Computed values

Al substituting for Si at the Σ5 (310)[001] symmetric tilt grain boundary in fluorite CoSi2, substituting for Si 1.1 Å from the boundary plane, one solute atom per 0.89 nm²
functional: DFT (r2SCAN)
remark: not checked against measurements
E<sub>seg</sub> relative to a substitutional site in bulk CoSi<sub>2</sub> (negative if bound): -0.34 eV